Formula & Symmetry & Method & Formation energy per atom [eV atom⁻¹] \\
\hline
Hf3CuZn2 & P4/mmm & r2SCAN & -0.17 \\
BaGa2TiO6 & C2/c & r2SCAN & -2.62 \\